A Ga atom (bonded to 4 O; 3.60 Å from the defect) at an O vacancy holding one H (charge -1; as H on metal; the missing O was bonded to 2 Ga and 1 Zn; nearest metals Zn at 1.4 Å, Ga at 1.4 Å, Ga at 2.0 Å, Zn at 3.4 Å and Zn at 3.7 Å) in a-InGaZnO₄ obtained at a quenching rate of 3 K ps⁻¹ was studied in HSE06 on r²SCAN geometries (remark: such values missed their lab check; a learned potential made the glass; it may ionize in a larger cell; metals trap two of the electrons, and in HSE06 such forms are almost never as stable as charge +1), where its quadrupole coupling C_Q of ⁷¹Ga equals 31.2 MHz.